wurtzite Al0.67Sc0.33N in which Be replaces 8.33% of the cations and O replaces 8.33% of the anions, stress-free, one quasi-random Al28Sc16Be4N44O4 cell, single domain by r²SCAN+rVV10 (remark: not checked against measurements) → C11 277 GPa, C12 133 GPa, C13 113 GPa, C33 193 GPa, C44 95 GPa
polar orthorhombic (Pca21) ZrO2 with Ti on 6.25% of the cation sites, (111) film at 0% biaxial strain, one quasi-random Zr30Ti2O64 cell, single domain, axis 1 the long one and 3 along the polarization as counted from fluorite by r²SCAN+rVV10 (remark: not checked against measurements) → C11 318 GPa, C22 368 GPa, C33 361 GPa, C23 110 GPa, C13 80 GPa, C12 113 GPa
wurtzite AlN with Zn on 25% of the cation sites and Zr on 25% of the cation sites, stress-free, one quasi-random Al24Zn12Zr12N48 cell, single domain by DFT (LDA) (remark: not checked against measurements) → C11 277 GPa, C12 149 GPa, C13 133 GPa, C33 208 GPa, C44 82 GPa
wurtzite GaN doped with Zr (6.25% of cation sites), charge-compensated by cation vacancies (2.08% of cation sites), stress-free, one quasi-random Ga44Zr3N48 cell, single domain by DFT (LDA) (remark: not checked against measurements) → C11 329 GPa, C12 136 GPa, C13 103 GPa, C33 350 GPa, C44 85 GPa
wurtzite Al0.75Sc0.25N co-doped with Ca (4.17% of cation sites) and Zr (4.17% of cation sites), stress-free, one quasi-random Al32Sc12Zr2Ca2N48 cell, single domain by DFT (LDA) (remark: not checked against measurements) → C11 295 GPa, C12 155 GPa, C13 136 GPa, C33 207 GPa, C44 94 GPa
wurtzite GaN alloyed with Sc at 33.3% of cation sites, where Sc-containing and Sc-free basal cation planes alternate, stress-free, Ga32Sc16N48 cell, single domain by DFT (r2SCAN) (remark: not checked against measurements) → C11 286 GPa, C12 127 GPa, C13 117 GPa, C33 261 GPa, C44 68 GPa
wurtzite GaN co-doped with Be (16.7% of cation sites) and Zr (16.7% of cation sites), stress-free, one quasi-random Ga32Be8Zr8N48 cell, single domain by DFT (LDA) (remark: not checked against measurements) → C11 304 GPa, C12 141 GPa, C13 126 GPa, C33 283 GPa, C44 84 GPa
wurtzite GaN with Gd on 41.7% of the cation sites, stress-free, one quasi-random Ga28Gd20N48 cell, single domain by DFT (LDA) (remark: not checked against measurements) → C11 207 GPa, C12 119 GPa, C13 120 GPa, C33 199 GPa, C44 50 GPa